When the reaction HfCl4 → HfCl3* + Cl* at a full inhibitor layer of ethanethiol (bound by EtSH → C2H5S* + ½ H2; 6.1 per nm²) on bare W(110) (1.48 nm² cell) is calculated with rev-vdW-DF2//r²SCAN+rVV10 (remark: not checked against measurements; an unconfirmed saddle; other bonds change too; the inhibitors move aside, over an unknown barrier), the ETS − E(separated reactants) is -0.47 eV and the transition-state energy difference between the inhibited and uninhibited surfaces (inhibited − uninhibited, each at its best site) is 2.14 eV. We ran ωB97M-V//r²SCAN+rVV10 on the reaction O-[C3H9Si]* + Ru(EtCp)2 → O-Ru(EtCp)* + [C3H9Si]EtCp (Ru(EtCp)2 = bis(ethylcyclopentadienyl)ruthenium) at a full inhibitor layer of (diethylamino)trimethylsilane (bound by SiMe3(NEt2) + H* → SiC3H9* + C4H11N; 2.8 per nm²) on amorphous SiO2 with 4.1×10¹⁴ OH/cm² (1.45 nm² of surface per supercell) (remark: not checked against measurements; a structure isn't fully relaxed; from a constrained structure, not a true saddle; one patch of a glass that a learned potential made; the slab has a lower form) and found that its ETS − E(separated reactants) is 2.11 eV and its activation barrier from the adsorbed state is 2.86 eV.